LiLuPdGe (F-43m), neutral Ge vacancy, 32-atom cell, from the pure elements; r2SCAN meta-GGA; E_form: 3.63 eV
cubic Mn₇Fe (Fm3̄m, no. 225), neutral manganese vacancy defect (next to 2 Fe and 10 Mn), supercell of 32 atoms, under iron-rich conditions; MACE-MPA-0 (machine-learned potential); E_form: 1.88 eV
SrCaIr2Si2 (P4mm), neutral Si vacancy (site 1 of 2), 24-atom cell, from the pure elements; SevenNet-0 (machine-learned potential); E_form: 2.66 eV
orthorhombic NbMo₂ReS₈ (Imm2, no. 44), neutral interstitial niobium, vs. pure elements, 24 atoms/cell; SevenNet-l3i5+D3(BJ) (machine-learned potential) (remark: doubtful: the cells may differ in a second way, such as a distortion that only some of them made, so their differences needn't come from the stated change); E_form: -1.57 eV
Au4Ag (I4/mmm), neutral Ag-on-Au antisite (next to 4 Ag and 8 Au), 25-atom cell, Ag-rich; MACE-MPA-0 (machine-learned potential); E_form: -0.09 eV
tetragonal YRhPt₂ (P4/mmm, no. 123), neutral yttrium vacancy defect, vs. pure elements, 32 atoms/cell; r²SCAN+SOC (remark: doubtful: it includes the strain energy of another functional's geometry); E_form: 5.24 eV
monoclinic MgZn₅S₅Se (Cm, no. 8), neutral zinc vacancy defect (site 1 of 5), vs. pure elements, 36 atoms/cell; r²SCAN+rVV10 (remark: doubtful: it includes the strain energy of another functional's geometry); E_form: 4.28 eV
monoclinic K₂Sn₂S₅ (C2/c, no. 15), neutral sulfur vacancy defect (site 1 of 3), vs. pure elements, 36 atoms/cell; HSE06 hybrid DFT; E_form: 2.09 eV
trigonal Hf₃S₄Te₂ (P3̄m1, no. 164), neutral sulfur vacancy defect (site 2 of 2), vs. pure elements, 36 atoms/cell; rVV10; E_form: 4.47 eV
monoclinic MgCdTe₂ (C2/m, no. 12), neutral antisite magnesium on the cadmium sublattice, vs. pure elements, 48 atoms/cell; DFT-LDA; E_form: -1.09 eV
rhombohedral SrAg₂Zn (R3m, no. 160), neutral zinc vacancy defect, vs. pure elements, 32 atoms/cell; r²SCAN+D3(BJ) (remark: doubtful); E_form: 0.75 eV
T2-Ta₅B₂Si (I4/mcm, no. 140), neutral antisite boron on the silicon sublattice, vs. pure elements, 32 atoms/cell; r2SCAN meta-GGA; E_form: 1.45 eV
Co3AuSb12 (R-3), neutral Au-on-Sb antisite (next to 2 Co), 32-atom cell, from the pure elements; DFT (PBEsol); E_form: 0.84 eV
La2Pt3NiIn2 (P3m1), neutral In vacancy (next to 6 Pt), 32-atom cell, from the pure elements; PET-OMat-S (machine-learned potential); E_form: 1.78 eV
Sc4In2AlN7 (Imm2), neutral In-on-Sc antisite (site 4 of 4), 28-atom cell, from the pure elements; HSE06 hybrid DFT (remark: doubtful: it includes the strain energy of another functional's geometry); E_form: 4.95 eV
tetragonal In₄GaP₄As (I4̄m2, no. 119), neutral indium vacancy defect (next to 2 As and 2 P), vs. pure elements, 30 atoms/cell; DFT-LDA (remark: doubtful: it includes the strain energy of another functional's geometry); E_form: 3.13 eV
monoclinic CaMgTaN₃ (P2₁/m, no. 11), neutral nitrogen vacancy defect (next to 3 Ca and 3 Ta), vs. pure elements, 24 atoms/cell; SevenNet-0 (machine-learned potential); E_form: 3.57 eV
orthorhombic La₃YSb₄ (Cmmm, no. 65), neutral helium interstitial, vs. pure elements, 32 atoms/cell; r2SCAN meta-GGA; E_form: 1.18 eV
monoclinic Li₄Ca₃Si₂N₆ (C2/m, no. 12), neutral antisite lithium on the calcium sublattice (8-fold site), vs. pure elements, 30 atoms/cell; DFT (PBEsol); E_form: 2.37 eV
monoclinic TaWMoSe₆ (Cm, no. 8), neutral selenium vacancy defect (site 1 of 6), vs. pure elements, 27 atoms/cell; PET-MAD-S 1.6 (machine-learned potential) (remark: doubtful: it includes the strain energy of another functional's geometry); E_form: 3.14 eV
tetragonal V₂MoSi (P4₂/mmc, no. 131), neutral molybdenum vacancy defect, vs. pure elements, 32 atoms/cell; PET-OMat-S (machine-learned potential); E_form: 2.31 eV
tetragonal Pt₅AlSn (P4/mmm, no. 123), neutral hydrogen interstitial, vs. pure elements, 28 atoms/cell; DFT (PBEsol); E_form: -0.20 eV
monoclinic Li₂Cu₂TeO₆ (C2/m, no. 12), neutral antisite copper on the lithium sublattice, vs. pure elements, 33 atoms/cell; DFT (PBEsol); E_form: 3.33 eV
tetragonal NbW₂Mo₅ (I4/mmm, no. 139), neutral molybdenum vacancy defect (next to 8 Mo), vs. pure elements, 32 atoms/cell; r²SCAN+SOC (remark: doubtful: it includes the strain energy of another functional's geometry); E_form: 3.92 eV